According to HSE06+D3(BJ), an O dangling bond (backed by two Al) with Cl in place of the O near the interface of amorphous Al2O3 on monolayer WSe2 (within non-crystalline Al2O3, 1.3 Å from interface no. 1) (remark: one site in one model; the defect moves or rebonds away from this site; includes a wider rearrangement of the stack; not checked against measurements) has a passivation reaction energy (negative if exothermic) exchanging atoms with Cl2 molecules and O2 molecules (Fermi level at mid-gap of monolayer WSe2) of 1.45 eV.